First-principles data

the reaction Pt(MeCp)(CH3)3(g) + 9 (CH3)2NNH2(g) → Pt(s) + 9 CH3NCH2(g) + 9 HCN(g) + 17 H2(g) / CCSD(T) with measured sublimation enthalpies / change in enthalpy on reaction, ΔH, at 298 K: 10.05 eV
short-circuited Ni(001)/ZrO2(100)/Ni(001) capacitor with a tetragonal (P42/nmc) film, d = 8 cation planes, strain-clamped to the polar phase, pseudocubic (pc) setting, in-plane 4-fold axis along the polar phase's long axis, fcc Ni coherently strained to it, sharp single-domain model / r²SCAN+rVV10 (remark: not checked against measurements) / zero-field surface-normal polarization of the local structure at mid-thickness (cubic fluorite taken as P = 0): 0.0 μC/cm² / electric flux density at the center of the film: 0.1 μC/cm² / out-of-plane strain ε_33 at the film's midplane (reference: bulk at the same in-plane lattice): 0.1 %
short-circuited capacitor of tetragonal P4mm PbZr0.5Ti0.5O3(001) with Ni-terminated NiAl(001) electrodes, 17 cation planes thick, ending in PbO, ordered alloy, CsCl-type NiAl strained to fit the film, abrupt single-domain model, planes counted from the interface that the polarization points away from / r²SCAN+rVV10 (remark: not checked against measurements) / g(E_F) for cation layer 7: 1.5e-06 per eV per cation / g(E_F) for cation layer 8: 1.8e-06 per eV per cation / g(E_F) for cation layer 9: 3.3e-06 per eV per cation / g(E_F) for cation layer 10: 1.9e-06 per eV per cation / g(E_F) for cation layer 11: 3.8e-05 per eV per cation / g(E_F) for cation layer 12: 5.2e-05 per eV per cation
adsorbed O3 on the iridium (211) surface already bearing 1.6 methylcyclopentadienyl groups per square nanometer, 1.82 nm² surface supercell / rev-vdW-DF2 (remark: includes a transfer of charge that depends on the cell, and is probably overstated; an adsorbed state may be short-lived; only a state on top of the layer, and a chemisorbed one may have been missed; it may split as it lands) / net QTAIM charge on the adsorbate: -0.52 e / work function change upon adsorption, ΔΦ: 0.70 eV / top harmonic vibrational frequency of the adsorbed species: 1028 cm-1
amorphous In-Zn oxide (In:Zn = 1:3), Zn atom (neighbours O at 1.93, 1.97, 2.06 and 2.09 Å; nearest metal Zn at 3.01 Å; 2.94 Å from the defect) at an O vacancy (charge +2; the missing O was bonded to 4 Zn; nearest metals Zn at 1.5 Å, Zn at 1.9 Å, Zn at 2.8 Å, Zn at 2.9 Å and Zn at 3.0 Å) / LAK ΔSCF on r²SCAN geometries (remark: not checked against measurements; a learned potential made the glass; includes a lasting rearrangement of the glass; without the cell's charged background, about 0.2 eV higher per unit of positive charge) / Zn 2p core-level binding energy shift relative to the Zn average in the defect-free film: 0.18 eV
AlTa2C in P63/mmc, No. 194, vacancy-mediated vanadium diffusion, substitutional on the Al site, paired with V_Al / RPBE on r²SCAN geometries (remark: the same calculation in r2SCAN missed its lab check; diffusion in real samples may be far faster) / Q with thermal equilibrium vacancies (relative to bulk Al): 3.86 eV
Ta4N5 in I4/m, No. 87, lanthanum impurity atoms dissolved, Δμ_i ≤ 0 and vacancy E_f ≥ 0 as the only bounds on the rich limits, no limits from other compounds / RPBE on r²SCAN geometries (remark: not checked against measurements; this route is in doubt) / equilibrium interstitial diffusion activation energy Q in the Ta-rich limit, measured from its lowest-energy site: 5.36 eV / equilibrium interstitial diffusion activation energy Q in the N-rich limit, measured from its lowest-energy site: 7.12 eV
gaseous PdH(hfac), name: (hexafluoroacetylacetonato)hydridopalladium / ωB97M-V without VV10//ωB97X-D3(BJ) (remark: not checked against measurements) / mean electronic polarisability at zero frequency: 15.9 Å³
the gas-phase addition Nb((CH3)3CN)(N(CH3)2)3 + SiH2Cl2 → Nb(SiH2ClNC(CH3)3)(N(CH3)2)3Cl / ωB97M-V//ωB97X-D3(BJ) (remark: not checked against measurements; a far lower saddle may exist) / enthalpy of activation at 298 K (singlet pathway, from separated reactants): -10.4 kJ mol⁻¹
Cl on O's site in amorphous Ga-Zn oxide (Ga:Zn = 5:1), at an O site originally bonded to Ga at 1.79 Å, Ga at 1.88 Å, Ga at 1.91 Å / HSE06 (relaxed in HSE06) (remark: a learned potential made the glass; not checked against measurements; one site in one model) / O-vacancy filling reaction energy vs. ½Cl2 (q_empty = 0, q_filled = +1, E_F at CBM, favorable below zero): 0.36 eV
Al(C2H5)2(Cp)* → Al(C2H5)(Cp)* + C2H5* on the Al/Co-terminated CoAl(110) surface / harmonic transition-state theory on RPBE//rev-vdW-DF2 (remark: an adsorbate's ring lies on the surface, and has nearly left its metal; the program warned about an electronic state) / log10 k_f(200 °C) in s⁻¹: 12.5 / log10 k_f(300 °C) in s⁻¹: 12.5 / log10 k_f(400 °C) in s⁻¹: 12.6 / log10(k_rev/s⁻¹) at 300 °C, per site at unit coverages: 8.3
2H-WSe2 in P63/mmc, No. 194, chlorine incorporated on the selenium sublattice paired with nitrogen incorporated on the selenium sublattice (ClSe–NSe), 2H polytype, at the measured lattice, charge 0, C3v symmetry, local vibrational mode: the 3rd highest of 3, mostly of atoms other than the defect's N and Cl, in a phonon gap / r²SCAN (remark: its lab check passed, but had no case like this) / harmonic wavenumber: 170 cm-1 / harmonic frequency ω with nitrogen-15 substituted for the defect's nitrogen-14 atom: 170 cm-1
the reaction CH3CCH2* → CH2CCH2* + H* on Al-terminated NiAl(100) / rev-vdW-DF2 / C–H distance in the transition state, breaking bond: 1.43 angstrom / magnitude of the imaginary vibrational wavenumber at the saddle point, slab kept rigid: 1089 cm-1 / net atomic Bader charges summed over the adsorbate in the transition state: -1.68 e / ZPE correction to E_a,fwd: -0.13 eV
amorphous In-Ga-Zn-O (In:Ga:Zn = 5:1:3), O atom (bonded to 1 In, 1 Ga and 1 Zn; 3.58 Å from the defect) at an O vacancy (charge +2; the missing O was bonded to 2 In and 2 Zn; nearest metals Zn at 2.4 Å, In at 2.6 Å, Zn at 2.6 Å, In at 2.7 Å and In at 3.3 Å) / LAK on r²SCAN geometries (remark: such values missed their lab check; a learned potential made the glass; includes a lasting rearrangement of the glass) / C_Q(¹⁷O): 3.84 MHz
amorphous SiO2 surface at a coverage of 4.1 OH per nm², O atom (in C2H5OSi; bonded to C and Si) of the adsorbed product of the step O-H* + (O)2Si(OEt)2* → (O)3Si(OEt)* + EtOH (earlier: Si(OEt)4 binds at O-H and loses OEt as EtOH, then the grafted group loses OEt as EtOH to another O-H), 0.69 nm⁻² coverage / HSE06 ΔSCF on r²SCAN+rVV10 geometries (remark: not checked against measurements; one small patch, and a learned potential made the glass; the surface is metastable, as it has a lower form; the product may have lower forms) / O 1s XPS chemical shift with respect to gaseous tetraethyl orthosilicate (O bonded to C and Si): 0.26 eV
amorphous-phase Ga2O3, O atom (bonded to 3 Ga; 2.71 Å from the defect) at interstitial H (charge -1; as a hydroxyl; nearest metals Ga at 2.5 Å, Ga at 2.6 Å, Ga at 2.9 Å, Ga at 3.2 Å and Ga at 3.2 Å) / r²SCAN (remark: such values missed their lab check; a learned potential made the glass; it may ionize in a larger cell; metals trap two of the electrons) / C_Q(¹⁷O): 5.57 MHz / electric field gradient asymmetry parameter: 0.66
NiI2 on a NiSi(010) surface terminated by both Ni and Si atoms (indexed with b < a < c) / r²SCAN+rVV10//rev-vdW-DF2 (remark: the same calculation in rev-vdW-DF2 missed its lab check on binding energies) / Gibbs adsorption energy within the harmonic approximation at 200 °C and 10 Pa: -2.95 eV / Gibbs adsorption energy within the harmonic approximation at 300 °C and 10 Pa: -2.67 eV / Gibbs adsorption energy within the harmonic approximation at 400 °C and 10 Pa: -2.40 eV
InGaZnO4 in P2/m, Re on Ga's site, Ga and Zn ordered in rows, charge +2, spin 1, about Cs symmetry, nucleus: In with 6 O at 2.13 to 2.25 Å, 3.69 Å from the atom with the most spin, mean of 2 alike / DD-PBE0 on HSE06 geometries / atomic spin population (Voronoi partitioning): 0.005 electrons
Si, interstitial aluminum atom (Al_{i}), defect charge of +1 / PBEsol (partly with r²SCAN force constants) + T-matrix (remark: not checked against measurements; from a small supercell, whose images affect the defect strongly) / minimum resonant phonon-scattering frequency, sharp or broad, from the phase shifts δ(ω): 6.8 THz
MgAl2O4 spinel in Fd-3m, Ba on Al's site / DD-RSH-CAM (remark: a lower state may be missing; this method missed its lab check on levels) / E_ZPL (electron capture, initial charge 0): 6.27 eV / reorganisation energy λ for electron capture by a centre of charge 0: 1.39 eV / mean energy of the phonons coupled to electron capture by a center of charge 0: 69 meV / lower bound to the Huang-Rhys S factor for electron capture at a centre in charge state 0: 20.1 / classical barrier for nonradiative electron capture in the 0 charge state: 4.28 eV / E_em (radiative e⁻ capture, initial charge 0): 4.88 eV
isolated Ti_ad on Ta(110) (biaxial tension, ε = 1.5%) / transition-state theory on PBEsol with r²SCAN+rVV10's prefactor (remark: not checked against measurements; functionals disagree on its spin) / hopping rate per path in the easiest direction at 25 °C: 4.3e+06 s⁻¹ / hopping rate per path in the easiest direction at 100 °C: 6.1e+07 s⁻¹ / hopping rate per path in the easiest direction at 250 °C: 1.2e+09 s⁻¹ / hopping rate per path in the easiest direction at 400 °C: 6.4e+09 s⁻¹
amorphous Ga-Zn-O with Ga:Zn = 1:1, Ga atom (bonded to 5 O; to 4 O without the defect; 3.43 Å from the defect) at interstitial H (charge -1; as H on metal; nearest metals Ga at 1.6 Å, Ga at 2.5 Å, Zn at 2.7 Å, Ga at 2.8 Å and Zn at 3.0 Å) / HSE06 on r²SCAN geometries (remark: such values missed their lab check; a learned potential made the glass; usually not the lowest form at this charge; includes a lasting rearrangement of the glass) / ⁷¹Ga C_Q: -22.1 MHz
BeSe in F-43m, No. 216, under [111] uniaxial tensile stress / r²SCAN / shortest Be–Se bond length at peak stress among bonds present in the unstrained crystal: 2.23 angstrom / longest Be-Se distance at maximum stress among pairs that are neighbours in the undeformed lattice: 2.55 angstrom
V_S+H near the h-BN/1L-MoS2 interface, d = 1.5 Å from interface 1 into ML MoS2 / TASK (remark: one site in one model; shallow levels aren't counted; includes a wider rearrangement of the stack) / equilibrium charge state at E_F = E_VBM of monolayer MoS2: 1 e / charge state with the lowest formation energy for E_F at the CBM of ML MoS2: -1 e